When Hf1 Rb4 Se4 (I-42m) is calculated with DFT-r2SCAN, the m_h* (harmonic average over directions) is 2.621 m₀.
When C6H6BIO2 (P-1) (pressure: 1.5 GPa) is calculated with rVV10, the m_h* (harmonic average over directions) is 2.582 m₀.
When C14H18Ag2Cl4N2 (C2/m) ((001)-plane biaxial strain: +3%) is calculated with rVV10 (remark: doubtful), the m_h* (harmonic average over directions) is 2.937 m₀.
When Ba1 Br6 Si1 (Fm-3m) is calculated with DFT-HSE06 (remark: doubtful), the m_h* (harmonic average over directions) is 2.000 m₀.
When ordered YSc0.5Ga0.5N2 (C2) is calculated with DFT-PBEsol, the m_h* (harmonic average over directions) is 0.343 m₀ and the ΔE relative to the Pmm2 configuration is 21.58 meV atom⁻¹.
When As1 Au1 S4 (C2/c) is calculated with DFT-r2SCAN, the m_h* (harmonic average over directions) is 1.768 m₀.
We ran DFT-r2SCAN on Ag1 Al1 Ca2 Te4 (I-42m) and found that its m_h* (harmonic average over directions) is 2.184 m₀, its Voigt–Reuss–Hill shear modulus is 4.09 GPa, its Hill-averaged Young's modulus is 11.79 GPa, its elastic stiffness c11 is 36.39 GPa and its elastic stiffness c12 is 30.21 GPa.
When C18H4I4N4S4 (P-1) (pressure: 2 GPa) is calculated with MS1, the m_h* (harmonic average over directions) is 2.205 m₀.